First-principles data

## tetragonal NbVW (P4/nmm, No. 129)
r2SCAN meta-GGA results
ρλ product along the least favorable axis: 12.3 ×10⁻¹⁶ Ω m²

## hexagonal Pd2V3TeS6 (P-62m, No. 189)
r2SCAN meta-GGA results
ρλ product along the least favorable axis: 60.3 ×10⁻¹⁶ Ω m²